{"compound": "InTlBa2Sb2", "space_group": "Cm", "method": "DFT-LDA", "remark": "doubtful: it includes the strain energy of another functional's geometry", "BaTlSb–BaInSb mixing energy (P63mc endmembers as reference) [meV atom⁻¹]": 0.732}